compound  space group  case  theory  remark  log10 of the equilibrium concentration of dissolved Cl in atoms per host atom at 100 °C  log10 of the equilibrium concentration of dissolved Cl in atoms per host atom at 400 °C  log10 of the equilibrium concentration of dissolved Cl in atoms per host atom at 800 °C
cubic HfC  #225  chlorine interstitial (Cl$_{\mathrm{i}}$), Cl on the C site with the host atom pushed off it, p(HCl) = p(H$_2$) = 1 bar, assuming no compound formation  r2SCAN  not checked against measurements  -74.1  -42.9  -28.3
orthorhombic TiSi$_2$  #63  chlorine interstitial (Cl$_{\mathrm{i}}$), p(HCl) = p(H$_2$) = 1 bar, assuming no compound formation  PBEsol on rescaled r2SCAN geometries  not checked against measurements  -94.2  -54.8  -36.4
Ni3Si  Pm-3m  interstitial Cl, under 1 bar of Cl2, if no compound forms  PBEsol on rescaled r2SCAN geometries  not checked against measurements; the small cell strains the interstitial, raising its energy  -88.3  -50.7  -33.1
trigonal Nb$_2$N  #162  chlorine interstitial (Cl$_{\mathrm{i}}$), Cl pushes one N aside and takes its lattice position, Cl$_2$ atmosphere at 1 bar, barring compound formation  RPBE on rescaled r2SCAN geometries  not checked against measurements; the lowest interstitial has a host atom off its site, which may take a high barrier to reach; in the undisturbed crystal it would dissolve less, bind to vacancies more strongly and perhaps move faster  -61.8  -36.4  -24.6